a tetragonal P4mm PbTiO3(001) ferroelectric capacitor with Au(001) electrodes under short-circuit boundary conditions (film thickness 17 cation layers, ending in TiO2, Au (fcc) electrodes matched to the film's in-plane lattice, ideal abrupt monodomain model) was studied in r²SCAN+rVV10 (remark: not checked against measurements; the electrode is strained by up to 5.7%; sensitive to the k-mesh; a band edge is near the Fermi level in r2SCAN+rVV10, so carriers may spill into the film), where its E⊥ in the film (normal to the film plane, negative if opposing P) equals -2.8 MV/cm. An O atom (bonded to 1 Ga and 3 Zn; 3.19 Å from the defect) at an O vacancy (charge +2; the missing O was bonded to 2 Ga and 1 Zn; nearest metals Ga at 1.8 Å, Zn at 1.9 Å, Ga at 2.7 Å, In at 3.1 Å and Zn at 3.1 Å) in amorphous indium gallium zinc oxide with an atomic ratio of In:Ga:Zn = 1:3:6 was studied in DFT (r2SCAN) (remark: such values missed their lab check; a learned potential made the glass; the sign means little, as η is near 1), where its C_Q (e²qQ/h) of ¹⁷O equals -4.53 MHz and its quadrupole asymmetry parameter η equals 0.95.